Simulation summary

r2SCAN gives the recoil ejection of WCl from the surface of initially clean W(110) with 3.5 Cl atoms added per nm² (kick along the outward normal to the group WCl as a whole with ligands that it shared with its neighbours, which has 10 W-W and 2 Cl-W bonds to the surface and whose W lies 1.91 Å below the highest atom, 0.85 nm² cell at 0 K) a mean W-W anchoring bond length, pre-kick of 2.89 Å, an average Cl-W bond length to the surface before the kick of 2.55 Å, a d(W-Cl) within the group, prior to the kick of 2.58 Å, a net Bader (AIM) charge on the group in the pre-recoil state of -0.49 e, a QTAIM charge of the kicked W atom prior to the kick of 0.11 e and an average QTAIM charge of the W atoms directly bonded to it before the impulse of 0.08 e.